With r2SCAN, we obtain for InGaAl3N5 in R3m an a-axis lattice constant of 3.188 Å, a unit-cell parameter c of 39.51 Å, a crystal density of 4.806 g/cc and a ⟨d$_{NN}$⟩ of 1.917 Å.